When an O atom (bonded to 2 In, 1 Ga and 1 Zn at 1.91 to 2.16 Å) in underdense amorphous InGaZnO₄ of density 5.24 g/cm³ (pristine structure from quench run 6) is calculated with LAK on r2SCAN geometries (remark: such values missed their lab check; a learned potential made the glass), the ¹⁷O QCC (C_Q) is -1.99 MHz.
When an O atom (bonded to 2 In and 2 Ga at 1.89 to 2.15 Å) in amorphous In-Ga oxide (In:Ga = 1:1) (defect-free, quenched sample 2) is calculated with r2SCAN (remark: such values missed their lab check; a learned potential made the glass), the ¹⁷O QCC (C_Q) is 1.43 MHz and the electric-field-gradient (EFG) asymmetry η is 0.51.